Computed values

Li2SbNbO6 (#148), +2% [11-20] uniaxial strain, lateral dimensions fixed
functional: r2SCAN meta-GGA
remark: doubtful: it includes the strain energy of another functional's geometry
energy relative to the unstrained cell: 4.195 meV/atom

Ca2CoVO6 (#123)
functional: DFT (PBE)
remark: doubtful
largest spin moment on one atom: 1.383 μB

YScAlN3 (#38)
functional: mBJ
remark: doubtful
hole mass (harmonic mean over directions): 0.521 m_e

Ge3C (#160), 4 GPa
functional: DFT (PBE)
volume: 17.0 Å³ per atom

ordered ZnS0.5Te0.5 (#160), -0.8% (0001) biaxial strain
functional: DFT (PBEsol)
strain normal to the (0001) plane: 0.500 %

Bi2YScO6 (#156)
functional: DFT (PBE)
density: 7.575 g/cm³
mean distance to the nearest neighbour: 2.278 Å
lattice constant a: 3.695 Å
lattice constant c: 12.01 Å
mean distance from the Bi site to its 7 nearest neighbours: 2.474 Å

Ta3SeI7 (#186), 8 GPa
functional: rev-vdW-DF2
calculated band gap: 0.51 eV

AuTeI (#14), +1.5% (010) biaxial strain
functional: SevenNet-l3i5+D3(BJ) (machine-learned potential)
remark: doubtful: it relaxed to a cell whose proportions differ from the given one's by over 8%
energy relative to the unstrained cell: 1.275 meV/atom
mean in-plane stress, positive in tension: 0.443 GPa